Compound, Space group, System, Functional, Remark, Net moment [μB/atom], observed
CrGaAl2, I4/mmm, -, vdW-DF-cx, -, 0.00, -
Mn3Co4Ge, Cmmm, -, r2SCAN, -, 1.67, -
HTT La2NiO4, -, -, r²SCAN0, -, 0.00, -
Co1 Mn1 Ni2 Pt2, "P2/m, No. 10", -, BLYP, -, 1.10, -
copper(II) fluoride, "Cmce, No. 64", same cell size and shape as AuF2, LDA, -, 0.00, -
Ga2 Mn1 Ni1, "P4/mmm, No. 123", -, MS-B86bl, -, 0.57, -
Fe1 In1 Rh2, "Fm-3m, No. 225", -, PBEsol, -, 1.06, -
Fe8 Mg1 Ti3, "R3m, No. 160", -, PBEsol, doubtful, 0.88, -
Ga1 Mn2 Ru1, "P4/mmm, No. 123", -, PBEsol, -, 0.00, "Ga1 Mn2 Ru1 (C1b, F-43m): saturation moment per atom 0.1 μB (cubic film)"
CoFe7, Fm-3m, -, r²SCAN+rVV10, -, 2.67, -
Cr2 Hf1 N5 Ti2, "R-3m, No. 166", -, r2SCAN, not the ground state, 0.50, -
Cr1 Sn1, "P2_13, No. 198", same cell size and shape as CrGe, v2-sregTM, -, 0.48, -
SrCaFeSnO6, F-43m, -, HSE06, -, 0.40, -
Fe3 Pt1 Si4, "R3, No. 146", -, PBEsol, -, 0.25, -
Fe1 La2 Li1 O6, "R-3, No. 148", under uniaxial strain of +1.5% in the [0001] direction, r2SCAN, not the ground state, 0.30, -
Al1 Cr1 Ni2, "Fm-3m, No. 225", -, r2SCAN, -, 1.05, -